DFT results

Compound, Case, Method, Remark, Smallest adsorbate–inhibitor H–H separation [angstrom], "Δz of the precursor's Hf from the undisturbed layer's top heavy atom, positive above it [angstrom]", net QTAIM (Bader) charge of the adsorbed species [e]
amorphous HfO2 with 6.7 OH per nm², "(cyclopentadienyl)tris(dimethylamido)hafnium adsorbed on a full inhibitor layer of 2,2,6,6-tetramethyl-3,5-heptanedione (enol) (bound by Hthd + OH* → C11H19O2* + H2O; 1.7 per nm²), 1.19 nm² cell", r2SCAN+rVV10, one patch of a glass that a learned potential made, 2.19, 1.6, 0.01
clean W(110) surface, "tetraisopropoxohafnium adsorbed on a full inhibitor layer of acetylacetone (enol) (bound by Hacac → C5H7O2* + ½ H2; 2.7 per nm²), 1.48 nm² surface unit cell", r2SCAN+rVV10, -, 2.21, 3.3, 0.00
clean Ru(0001) surface, "tetrakis(ethylmethylamido)hafnium adsorbed on a full inhibitor layer of ethanol (bound by EtOH → C2H5O* + ½ H2; 5.7 per nm²), 1.57 nm² surface unit cell", r2SCAN+rVV10, -, 2.08, 3.8, 0.01